First-principles data

Task: estimate the r2SCAN+rVV10 result for the reaction Si-H* + SiCl4 → Si-Cl* + SiHCl3 on Si(100)-(2×1), with one H on each dimer atom (1.18 nm² cell).
Answer: dTS(Si–Cl) of the bond formed in the reaction 2.36 Å, dTS(Si–H) of the bond formed in the reaction 1.59 Å, dTS(Si–H) of the bond cleaved in the reaction 1.86 Å, dTS(Si–Cl) of the bond cleaved in the reaction 2.23 Å, TS imaginary frequency (lower bound) 123 cm⁻¹ and ZPE correction to the transition-state energy, relative to the separated reactants 0.01 eV